KTmSnCl6 (space group P312) was studied in r2SCAN+rVV10, where its average volume per atom equals 30.9 Å^3/atom.
orthorhombic Mg2SiO4 (space group Fddd) was studied in r2SCAN, where its m*h,a equals 2.5 m₀, its hole effective mass along the b axis equals 4.0 m₀ and its c-axis hole mass mh,c equals 4.3 m₀.
hexagonal ScIrIn (space group P-62m) was studied in r2SCAN, where its density of electronic states at εF equals 0.60 per eV per atom.
Within r2SCAN+U, triclinic Ba4FePu3O12 (space group P-1) is found to have an EFG tensor eigenvalue Vzz for Fe of 5.97 ×10²¹ V/m² and an asymmetry parameter η of the Fe EFG tensor of 0.67.